amorphous InGaZnO4 quenched at 270 K/ps, Ga atom (bonded to 4 O; 3.00 Å from the defect) at interstitial H (charge -1; as H on metal; nearest metals Zn at 1.7 Å, In at 1.9 Å, Zn at 2.6 Å, Ga at 2.8 Å and Ga at 3.0 Å) by DFT-r2SCAN (remark: such values missed their lab check; a learned potential made the glass; usually not the lowest form at this charge) → quadrupole coupling C_Q of ⁷¹Ga 19.5 MHz, field-gradient asymmetry η 0.39